1. W2FeB2 (space group P4/mbm): LDA (remark: doubtful: it includes the strain energy of another functional's geometry) formation energy -0.45 eV per atom
2. Ni3PdSc4 (space group R-3m), -3% (0001) biaxial strain: SCAN density of states within about 0.2 eV of the Fermi level 0.639 states/eV per atom
3. Ti2VSi3 (space group Amm2): AM05 density of states within about 0.2 eV of the Fermi level 0.652 states/eV per atom
4. ordered Ba0.25Ca0.75MgSbH (space group I4mm): PBEsol volume 21.4 Å³ per atom
5. IrKS2 (space group P6_3/mmc): HSE06 volume 19.9 Å³ per atom
6. VAu (space group P4/mmm): PET-OMat-S (machine-learned potential) (remark: not the ground state) lowest optical phonon at the zone centre (negative if imaginary) 141.3 cm⁻¹
7. ordered Mg0.5Cd0.5TlF3 (space group P4/mmm): HSE06 volume 15.8 Å³ per atom
8. SnGa5Ba5 (space group P-6m2), +1.2% (0001) biaxial strain: HSE06 volume 31.9 Å³ per atom
9. Ag5Cu3 (space group I4mm), -3% uniaxial strain along [100]: LDA density of states within about 0.2 eV of the Fermi level 0.261 states/eV per atom
10. LiAs3O8 (space group C2/m): r2SCAN mean electron effective mass 0.53 electron masses
11. Ga3Ir3NbTa2 (space group Ama2): LDA calculated band gap 0.00 eV
12. MoLaN3 (space group P2_1/m), +1% (001) biaxial strain: CHGNet 0.3.0 (machine-learned potential) volume 17.1 Å³ per atom